AlSb in F-43m, Zn substituting for Al, 1 in 16 by PBE (remark: doubtful: it includes the strain energy of another functional's geometry) -> substitution energy 0.84 eV
ZrTiSi4 in F222, (110) surface, 6.4 Å film by PBE -> density of states within about 0.2 eV of the Fermi level 0.532 states/eV per atom
ZrPtSi in F-43m, neutral Li_i defect, 24-atom supercell by PBEsol (remark: doubtful) -> net spin moment of the cell 0.335 μB, largest spin moment on one atom 0.015 μB
LiScS2 in P-6m2, (11-20) surface, 8.7 Å film by PBEsol -> surface energy 0.42 J/m²
MgCdS2 in P3m1 by PBE -> volume 24.5 Å³ per atom
La4AgHgCu2Sb8 in I-42m by PBEsol (remark: doubtful) -> density of states within about 0.4 eV of the Fermi level 0.201 states/eV per atom
TaZrCu in I4mm, (100) face, 8.6 Å thick layer by PBE -> work function 3.84 eV
In4TeSeS2 in Cm by HSE06@PBE -> calculated smallest direct gap 1.069 eV
GaAlP2 in R3m, neutral Ga vacancy, 28-atom cell by PBEsol -> mean outward shift of the defect site's first shell of neighbours -0.003 Å, largest shift of a host atom 0.539 Å
SnGe3 in P3m1 by PBE -> formation energy 0.06 eV per atom
CdZnS2 in P3m1, (11-20) face, 3.9 Å thick layer by SevenNet-0+D3(BJ) (machine-learned potential) -> surface energy 0.48 J/m²
SnSiO4 in Pmn21, (100) face, 4.5 Å thick layer by PBE -> ionization energy 6.89 eV